First-principles data

harmonic transition-state theory on optB88-vdW//rev-vdW-DF2 run on reaction N2H4* → 2 NH2* on Mo(110) precovered with 1.1 PhEt per nm², 1.75 nm² cell, PhEt: ethylbenzene (remark: the same calculation in rev-vdW-DF2 missed its lab check on clean surfaces' barriers; any barrier to entering the layer is left out) finished: log10 of the reactive sticking coefficient at 300 °C, neglecting site blocking by the layer = 0.0
harmonic transition-state theory on RPBE//rev-vdW-DF2 run on reaction Ru(PhEt)(chd)* → Ru(chd)* + PhEt* on Ru(0001) precovered with 5.0 H per nm², 1.59 nm² cell, PhEt: ethylbenzene, chd: 1,3-cyclohexadiene (remark: the search may have missed a lower arrangement of the layer; the path may rise further; any barrier to entering the layer is left out; only an estimate, as no saddle converged; may be too fast, as any rise to the separated fragments isn't counted) finished: log10 of the reactive sticking coefficient at 300 °C, neglecting site blocking by the layer = -20.9